DFT results

crystal, space group, system, method, remark, result
monoclinic Ag1 Ni1 Sr3(0 1 0) slab, "C2/m, no. 12", 8.2 Å thin film, WC, "doubtful: the cells may differ in a second way, such as a distortion that only some of them made, so their differences needn't come from the stated change", density of states within about 0.2 eV of the Fermi level 0.626 states/eV per atom
VW2Si6, C222, -, DFT-r2SCAN, -, density of states within about 0.2 eV of the Fermi level 0.262 states/eV per atom
orthorhombic Cu5 P2(0 1 0) slab, "Ibam, no. 72", 11.1 Å thin film, DFT-HSE06, -, density of states within about 0.2 eV of the Fermi level 0.256 states/eV per atom
rhombohedral Fe3 Ga2, "R-3m, no. 166", -, OFR2, -, density of states within about 0.2 eV of the Fermi level 0.604 states/eV per atom; spin polarisation near the Fermi level -34.26 %; largest spin moment on one atom 2.334 μB
Ge2C, I41/amd, "(110) surface, 3.7 Å film", rMS-RPBEl, -, density of states within about 0.2 eV of the Fermi level 0.564 states/eV per atom
orthorhombic Cu1 Sr2(0 1 0) slab, "Pnma, no. 62", 8.6 Å thin film, SOGGA, -, density of states within about 0.2 eV of the Fermi level 0.886 states/eV per atom
orthorhombic Nb1 Pt2(1 1 0) slab, "Immm, no. 71", 4.6 Å thin film, HISS, -, density of states within about 0.2 eV of the Fermi level 0.418 states/eV per atom
tetragonal Pd2 Sn1 Ti1(1 0 0) slab, "I4/mmm, no. 139", 6.4 Å thin film, DFT-PBEsol, -, density of states within about 0.2 eV of the Fermi level 1.088 states/eV per atom
tetragonal N1 Nb2 Zr1(1 0 0) slab, "P4/nmm, no. 129", 9.8 Å thin film, MS0, -, density of states within about 0.2 eV of the Fermi level 0.828 states/eV per atom
tetragonal Cu1 Ni1 Zr4, "I422, no. 97", -, HISS, -, density of states within about 0.2 eV of the Fermi level 0.784 states/eV per atom
hexagonal Al1 Gd1 Pd1, "P-62m, no. 189", -, PBEsol+SOC, -, "density of states within about 0.2 eV of the Fermi level 0.722 states/eV per atom; largest spin moment on one atom 6.777 μB; largest orbital moment on one atom, in size 0.047 μB"
Si2C, I-4m2, "(100) surface, 6.5 Å film", DFT-HSE06, -, density of states within about 0.2 eV of the Fermi level 0.108 states/eV per atom